{"compound": "Y2O3(111) (bixbyite, hydroxylated, bridging OH: 3.1 nm⁻²)", "system": "Ti atom (in Cl3Ti; bonded to 3 Cl, and to 2 O of the surface) of the adsorbed product of the step O-H* + TiCl4 → O-TiCl3* + HCl, coverage 0.52 × 10¹⁴ cm⁻²", "method": "r²SCAN ΔSCF on r²SCAN+rVV10 geometries", "remark": "not checked against measurements; the product may have lower forms; less sure for a transition metal in a compound", "initial-state part of the Ti 2p3/2 shift (relative to Ti bonded to 4 Cl in gaseous TiCl4) [eV]": -3.23}
{"compound": "chlorinated rutile TiO2(110), with 2.6 terminal Cl and 2.6 bridging Cl per nm²", "system": "surface Ti atom (bonded to 5 O, and to O of the adsorbate; 2.6 Å below the adsorbate-free surface's top heavy atom) beside intact adsorbed MeOH, coverage 0.87 × 10¹⁴ cm⁻²", "method": "r²SCAN ΔSCF on r²SCAN+rVV10 geometries", "remark": "its lab check passed, but had no case like this; the substrate's Ti line converged slowly; less sure for a transition metal in a compound", "initial-state part of the Ti 2p3/2 shift (relative to the substrate's own line) [eV]": 0.06}